First-principles data

## monoclinic ZrO2 in P21/c, Ga on Zr's site next to a vacancy of O, charge +2, spin 1/2, on the O site with 3 Zr at a mean 2.09 Å, about C1 symmetry, nucleus: Zr with 6 O at 2.02 to 2.20 Å, 2.18 Å from the atom with the most spin
PBEsol on HSE06 geometries results
remark: the isotropic part lacks core polarization
b(⁹¹Zr) (axial hf coupling, A∥ = a + 2b): 0.41 MHz